DFT results

At the DFT (PBEsol) level, LaYAl2O6 in R32, #155 (+1.2% uniaxial strain parallel to [0001]) shows an electron effective mass m* of 1.28 mₑ.
At the vdW-DF-cx level, HgZnSSe in R3m, #160 shows a V/N of 24.6 Å³/atom.